r2SCAN+rVV10 on rescaled r2SCAN geometries gives the V_C–Ar complex in TiC (space group No. 225) (Ar neighbors: 6 Ti + 12 C, incl. vacancy formation energy, μ(Ar) from Ar(g), μ(C) from elemental C) (remark: not checked against measurements) an energy of solution ΔE_sol (ZPE not included) of 6.10 eV and a solution energy E_sol with r²SCAN ZPE of 6.15 eV.
RPBE on r2SCAN geometries predicts that a Sb-for-Ni substitution in Ni2Si (space group No. 62) (most favorable crystallographically distinct site) (remark: not checked against measurements) has a dissolution energy of Sb with elemental bulk Sb and Ni as reference states of 4.04 eV.
PBEsol on r2SCAN geometries predicts that a Mn-for-Ni substitution in Ni3Si (space group No. 221) (Δμ_i ≤ 0 and vacancy E_f ≥ 0 as the only bounds on the rich limits, no limits from other compounds) (remark: not checked against measurements) has a Mn impurity formation energy in the Ni-rich limit, referenced to bulk Mn of 0.57 eV and a Mn impurity formation energy in the Si-rich limit, referenced to bulk Mn of -0.14 eV.
r²SCAN gives Bi on Si's site in NbSi2 (space group P6222) (remark: not checked against measurements) a dissolution energy of Bi with elemental bulk Bi and Si as reference states of 2.98 eV.
optB86b-vdW on r2SCAN geometries predicts that a Mo-for-Si substitution in IrSi (space group No. 62) (remark: not checked against measurements) has a dissolution energy of Mo with elemental bulk Mo and Si as reference states of 2.34 eV.
PBEsol on r2SCAN geometries predicts that a Ca-for-Cu substitution in CuAl2 (space group No. 140) (remark: not checked against measurements) has a dissolution energy of Ca with elemental bulk Ca and Cu as reference states of 3.08 eV.
PBEsol on r2SCAN geometries gives an Al atom inserted into amorphous Ti47N33O20 (largest interstitial voids as initial sites, relaxed, arithmetic mean over sites) (remark: not checked against measurements; a learned potential made the glass) a dissolution energy relative to bulk Al of -0.10 eV.
optB86b-vdW on r2SCAN geometries predicts that a Fe-for-B substitution in TaB2 (space group No. 191) (remark: not checked against measurements) has a dissolution energy of Fe with elemental bulk Fe and B as reference states of 0.11 eV.
DD-PBE0 on r2SCAN geometries predicts that an Ir atom inserted into amorphous HfAl2O5 (+3 charge state, Fermi level at the middle of the gap, averaged over supercells using the most stable site in each) (remark: not checked against measurements; a learned potential made the glass; the glass settled further in some cells) has a solution energy referenced to the isolated Ir atom of -2.61 eV.
RPBE on r2SCAN geometries predicts that an Be atom inserted into amorphous Ru80P20 (largest interstitial voids as initial sites, relaxed, arithmetic mean over sites) (remark: not checked against measurements; a learned potential made the glass) has a dissolution energy relative to bulk Be of -0.65 eV and a solution energy at the easiest hop's saddle against bulk Be of 0.42 eV.
PBEsol on r2SCAN geometries gives a Rh-for-Hf substitution in HfN (space group No. 225) (Δμ_i ≤ 0 and vacancy E_f ≥ 0 as the only bounds on the rich limits, no limits from other compounds) (remark: not checked against measurements) a Rh impurity formation energy in the Hf-rich limit, referenced to bulk Rh of 3.83 eV and a Rh impurity formation energy in the N-rich limit, referenced to bulk Rh of 1.94 eV.
r2SCAN+rVV10 on r2SCAN geometries predicts that an Ru atom inserted into amorphous Ge2As3Se5 (q = 0, ensemble mean over amorphous models, lowest-energy site in each) (remark: not checked against measurements; a learned potential made the glass; the guest binds to a flaw of the glass in some cells; the glass settled further in some cells) has a dissolution energy relative to bulk Ru of -0.01 eV and a solution energy referenced to the isolated Ru atom of -6.68 eV.
RPBE on r2SCAN geometries gives Cd on Si's site in CoSi2 (space group Fm-3m) (remark: not checked against measurements) a dissolution energy of Cd with elemental bulk Cd and Si as reference states of 2.51 eV.
r²SCAN gives a Ni-for-Nb substitution in Nb4N3 (space group No. 139) (most favorable crystallographically distinct site) (remark: not checked against measurements) a dissolution energy of Ni with elemental bulk Ni and Nb as reference states of 2.36 eV.
r²SCAN gives a Hf-for-Ti substitution in TiB2 (space group No. 191) (Δμ_i ≤ 0 and vacancy E_f ≥ 0 as the only bounds on the rich limits, no limits from other compounds) (remark: not checked against measurements; may not be converged with the cell's size) a Hf impurity formation energy in the Ti-rich limit, referenced to bulk Hf of 0.49 eV and a Hf impurity formation energy in the B-rich limit, referenced to bulk Hf of -2.87 eV.
r2SCAN+rVV10 on rescaled r2SCAN geometries gives the H interstitial in Ta4N3 (space group No. 139) (ground-state configuration, H adjacent to 6 Ta, H2 gas as the H reservoir) (remark: not checked against measurements) an energy of solution ΔE_sol (ZPE not included) of -0.06 eV and a solution energy E_sol with r²SCAN ZPE of -0.06 eV.
PBEsol on rescaled r2SCAN geometries predicts that the V_Nb–Cl complex in NbC (space group No. 225) (Cl in V_Nb (5 Nb, 9 C nearby), displaced host C, solution energy with vacancy formation, μ_Cl from Cl2(g), μ_Nb = elemental Nb) (remark: not checked against measurements; the defect's cell may have distorted, which slightly raises its energy) has an energy of solution ΔE_sol (ZPE not included) of 6.21 eV and a solution energy E_sol with r²SCAN ZPE of 6.25 eV.
PBE0-D3(BJ) on r2SCAN+rVV10 geometries gives one Ar atom in a-MgAl2O4 (lowest-energy site in one cell, centered 2.36 Å from the nearest atom of the pristine glass, shortest contact Ar–Mg 2.55 Å) (remark: not checked against measurements; a learned potential made the glass; bonds of the glass change) an E(host + dissolved gas) − E(host) − E(free gas) of 0.75 eV.
r²SCAN predicts that an Mo atom inserted into amorphous GeSe (+4 charge state, Fermi level at the middle of the gap, averaged over supercells using the most stable site in each) (remark: not checked against measurements; a learned potential made the glass; charge or spin leaves the guest in some cells) has a dissolution energy relative to bulk Mo of 1.87 eV and a solution energy referenced to the isolated Mo atom of -3.74 eV.
r2SCAN+rVV10 on rescaled r2SCAN geometries predicts that S trapped at a vacancy of Si in TaSi2 (space group P6222) (S next to 5 Ta and 7 Si, including the vacancy's formation, S taken from H2S with release of H2, removed Si referred to the pure element) (remark: not checked against measurements) has an energy of solution ΔE_sol (ZPE not included) of 1.03 eV and a solution energy E_sol with r²SCAN ZPE of 0.94 eV.
RPBE on r2SCAN geometries predicts that a Be-for-P substitution in MoP (space group No. 187) (remark: not checked against measurements) has a dissolution energy of Be with elemental bulk Be and P as reference states of 1.38 eV.
HSE06 on r2SCAN geometries gives an W atom inserted into amorphous HfO2 (+5 charge state, Fermi level at the middle of the gap, averaged over supercells using the most stable site in each) (remark: not checked against measurements; a learned potential made the glass) a solution energy referenced to the isolated W atom of -7.12 eV.
optB86b-vdW on r2SCAN geometries gives Si on C's site in Mo2C (space group Pbcn) (remark: not checked against measurements) a Si impurity formation energy, referenced to bulk Si and diamond of 3.22 eV.
RPBE on r2SCAN geometries gives an extra Ge atom in amorphous Hf41Si11N48 (relaxed from the largest voids, mean over sites) (remark: not checked against measurements; a learned potential made the glass) a dissolution energy relative to bulk Ge of 1.00 eV.
RPBE on r2SCAN geometries gives a Zr-for-Ru substitution in Ru2Al3 (space group No. 139) (remark: not checked against measurements) a dissolution energy of Zr with elemental bulk Zr and Ru as reference states of 1.43 eV.
PBEsol on r2SCAN geometries predicts that a Co-for-Nb substitution in NbAl3 (space group No. 139) (remark: not checked against measurements) has a dissolution energy of Co with elemental bulk Co and Nb as reference states of 1.55 eV.
r2SCAN+rVV10 on r2SCAN geometries gives an Ag atom inserted into amorphous Si3N4 (+1 charge state, Fermi level at the middle of the gap, averaged over supercells using the most stable site in each) (remark: not checked against measurements; a learned potential made the glass; the guest binds to a flaw of the glass in some cells) a dissolution energy relative to bulk Ag of 1.44 eV and a solution energy referenced to the isolated Ag atom of -1.73 eV.
r²SCAN gives a Mg-for-Ti substitution in Ti5Si3 (space group No. 193) (most favorable crystallographically distinct site) (remark: not checked against measurements) a dissolution energy of Mg with elemental bulk Mg and Ti as reference states of 1.45 eV.
r²SCAN predicts that an Rh atom inserted into amorphous HfAl2O5 (+2 charge state, Fermi level at the middle of the gap, averaged over supercells using the most stable site in each) (remark: not checked against measurements; a learned potential made the glass; the glass settled further in some cells) has a dissolution energy relative to bulk Rh of 2.95 eV and a solution energy referenced to the isolated Rh atom of -2.46 eV.
PBEsol on r2SCAN geometries gives a Rh-for-Ta substitution in TaN (space group No. 189) (lowest-energy inequivalent site, rich limits bounded by the elemental phases or spontaneous vacancy formation, competing compounds not considered) (remark: not checked against measurements; may not be converged with the cell's size) a Rh impurity formation energy in the Ta-rich limit, referenced to bulk Rh of 3.36 eV and a Rh impurity formation energy in the N-rich limit, referenced to bulk Rh of 0.67 eV.
r²SCAN gives a Re-for-Ti substitution in TiN (space group No. 225) (Δμ_i ≤ 0 and vacancy E_f ≥ 0 as the only bounds on the rich limits, no limits from other compounds) (remark: not checked against measurements) a Re impurity formation energy in the Ti-rich limit, referenced to bulk Re of 3.94 eV and a Re impurity formation energy in the N-rich limit, referenced to bulk Re of 1.73 eV.
r2SCAN+rVV10 on r2SCAN geometries predicts that an extra Ti atom in hydrogenated amorphous silicon carbonitride (SiCN:H) with 21% H (charge +2, Fermi level at mid-gap, mean over cells' lowest sites) (remark: not checked against measurements; the glass is a bond-switching model; the guest binds to a flaw of the glass in some cells) has a dissolution energy relative to bulk Ti of -1.06 eV and a solution energy referenced to the isolated Ti atom of -5.94 eV.